reaction POBr₃(g) + e⁻ → PBr₃⁺(g) + O(g) + 2e⁻
functional: CCSD(T)//ωB97X-D3(BJ)
remark: not checked against measurements
thermochemical reaction threshold ΔE(0 K): 14.45 eV

gas-phase dissociative electron attachment e⁻ + ZrCp(NH2) → ZrCp + NH2⁻
functional: CCSD(T)//ωB97X-D3(BJ)
remark: not checked against measurements; a ground state's spin is unsure
thermochemical reaction threshold ΔE(0 K): 3.78 eV

electron-induced heterolysis Si(SiH₃)F → SiF⁺ + SiH₃⁻ in the gas phase
functional: r²SCAN-D4//ωB97X-D3(BJ)
remark: not checked against measurements
thermochemical reaction threshold ΔE(0 K): 8.53 eV

gas-phase ion-pair formation e⁻ + B(CH2SiMe3)Cl2 → BCl2⁻ + CH2SiMe3⁺ (rearranged) + e⁻
functional: ωB97M-V//ωB97X-D3(BJ)
remark: not checked against measurements
thermochemical reaction threshold ΔE(0 K): 9.66 eV

the gas-phase ion-pair formation e⁻ + Sn(OH)(acac) → Sn(acac)⁺ + OH⁻ + e⁻, acac: acetylacetonato
functional: ωB97M-V//ωB97X-D3(BJ)
remark: not checked against measurements
thermochemical reaction threshold ΔE(0 K): 7.98 eV

F atom elimination upon electron attachment to isolated HfF₄(AsH₃) yielding HfF₃(AsH₃)⁻ as fragments held weakly together
functional: B2GP-PLYP-D3(BJ)//ωB97X-D3(BJ)
remark: not checked against measurements
thermochemical reaction threshold ΔE(0 K): 5.97 eV

the gas-phase ion-pair formation e⁻ + Hdmap → (CH3)2NCH2CHCH3⁺ (rearranged) + OH⁻ + e⁻, parent molecule: 1-dimethylamino-2-propanol
functional: PBE0-D3(BJ)//ωB97X-D3(BJ)
remark: not checked against measurements
thermochemical reaction threshold ΔE(0 K): 7.24 eV

reaction NH(g) + e⁻ → N⁺(g) + H⁻(g) + e⁻
functional: PBE0-D3(BJ)//ωB97X-D3(BJ)
remark: not checked against measurements
thermochemical reaction threshold ΔE(0 K): 17.58 eV

gas-phase ion-pair formation e⁻ + SiCl2(OEt) → SiCl2⁻ + OEt⁺ (rearranged) + e⁻
functional: r²SCAN-D4//ωB97X-D3(BJ)
remark: not checked against measurements
thermochemical reaction threshold ΔE(0 K): 8.20 eV

SeH⁻ formation through loss of neutral CF₃ in DEA to gaseous SeH(CF₃)
functional: PBE0-D3(BJ)//ωB97X-D3(BJ)
remark: not checked against measurements
thermochemical reaction threshold ΔE(0 K): 0.55 eV

Cl-loss channel forming NF₂⁻ in DEA to gaseous NF₂Cl
functional: CCSD(T)//ωB97X-D3(BJ)
remark: not checked against measurements
thermochemical reaction threshold ΔE(0 K): 0.39 eV

gas-phase ion-pair formation e⁻ + dmae → (CH3)2NCH2CH2⁺ (rearranged) + O⁻ + e⁻, parent molecule: 2-dimethylaminoethoxyl radical
functional: B2GP-PLYP-D3(BJ)//ωB97X-D3(BJ)
remark: not checked against measurements
thermochemical reaction threshold ΔE(0 K): 7.08 eV

dissociative electron capture by gaseous CF₃CH=CHCF₃ to yield CF₃CHCHCF₂ and F⁻, parent molecule: (E)-1,1,1,4,4,4-hexafluoro-2-butene
functional: ωB97M-V//ωB97X-D3(BJ)
remark: not checked against measurements
thermochemical reaction threshold ΔE(0 K): 1.46 eV

gas-phase dissociative ionization e⁻ + RhCp(PH3) → Rh(PH3) + Cp⁺ + 2 e⁻
functional: PBE0-D3(BJ)//ωB97X-D3(BJ)
remark: not checked against measurements; a ground state's spin is unsure
thermochemical reaction threshold ΔE(0 K): 11.12 eV

the gas-phase dissociative electron attachment e⁻ + RhH(CO)3 → RhH(CO)2⁻ + CO
functional: ωB97M-V//ωB97X-D3(BJ)
remark: not checked against measurements
thermochemical reaction threshold ΔE(0 K): 0.32 eV

reaction Ga(GeH₃)Cl₂(g) + e⁻ → GaCl₂(g) + GeH₃⁻(g)
functional: r²SCAN-D4//ωB97X-D3(BJ)
remark: not checked against measurements
thermochemical reaction threshold ΔE(0 K): 1.13 eV

gas-phase dissociative electron attachment e⁻ + AlMe(OH)2 → Al(OH)2⁻ + CH3
functional: CCSD(T)//ωB97X-D3(BJ)
remark: not checked against measurements
thermochemical reaction threshold ΔE(0 K): 2.13 eV

gas-phase reaction e + Sb(CF₃)Cl₂ → CF₃⁺ + SbCl₂ + 2e
functional: PBE0-D3(BJ)//ωB97X-D3(BJ)
remark: not checked against measurements
thermochemical reaction threshold ΔE(0 K): 11.22 eV

electron-induced dipolar dissociation of gaseous MnCl₃ into Cl⁻ and MnCl₂⁺
functional: PBE0-D3(BJ)//ωB97X-D3(BJ)
remark: not checked against measurements
thermochemical reaction threshold ΔE(0 K): 8.81 eV

the gas-phase dissociative ionization e⁻ + Te(SiMe3)F → Te(SiMe3)⁺ + F + 2 e⁻
functional: PBE0-D3(BJ)//ωB97X-D3(BJ)
remark: not checked against measurements
thermochemical reaction threshold ΔE(0 K): 11.20 eV

gas-phase dissociative electron attachment e⁻ + GaMe(CF3) → GaMe + CF3⁻
functional: r²SCAN-D4//ωB97X-D3(BJ)
remark: not checked against measurements
thermochemical reaction threshold ΔE(0 K): -0.05 eV

reaction Zr(OH)₂(g) + e⁻ → Zr(OH)(g) + OH⁻(g)
functional: CCSD(T)//ωB97X-D3(BJ)
remark: not checked against measurements; a ground state's spin is unsure
thermochemical reaction threshold ΔE(0 K): 3.54 eV

gas-phase ion-pair formation e⁻ + InMe2(PH3) → InMe(PH3)⁺ + CH3⁻ + e⁻
functional: PBE0-D3(BJ)//ωB97X-D3(BJ)
remark: not checked against measurements
thermochemical reaction threshold ΔE(0 K): 7.98 eV

gas-phase dissociative ionization e⁻ + InMeI2 → InMeI⁺ + I + 2 e⁻
functional: CCSD(T)//ωB97X-D3(BJ)
remark: not checked against measurements
thermochemical reaction threshold ΔE(0 K): 9.47 eV